- MnMo7 (P4/mmm, no. 123): TASK (remark: doubtful) calculated band gap 0.00 eV
- Sn2MnReO6 (Fm-3m, no. 225), in the Pb2MnReO6 lattice: r2SCAN (remark: doubtful) net magnetic moment 0.37 μB per atom
- C8H26Al2N4 (P-1): rSCAN hole mass (harmonic mean over directions) 2.937 m_e
- Ta2Re7 (P-3m1, no. 164): TM volume 15.3 Å³ per atom
- Mn5Au (P-62m): vdW-DF-cx net magnetic moment 3.04 μB per atom
- BaPb2Nb2O8 (R3m, no. 160): r2SCAN formation energy -2.50 eV per atom
- SrPdP (P6_3/mmc, no. 194): r2SCAN volume 22.1 Å³ per atom
- Co3Ni4 (I4/mmm, no. 139), uniaxially strained by +0.8% along [001]: PBEsol mean transverse strain -0.276 %
- PtTl2F6 (P-3m1, no. 164), uniaxially strained by -1.5% along [1-100]: PBEsol volume 16.0 Å³ per atom
- ZrSn2O6 (P-31m, no. 162): HSE06 calculated band gap 4.97 eV
- rocksalt MoC: HSE06 volume 10.1 Å³ per atom
- MgIn2Se4 (P-42m, no. 111): PBEsol volume 27.8 Å³ per atom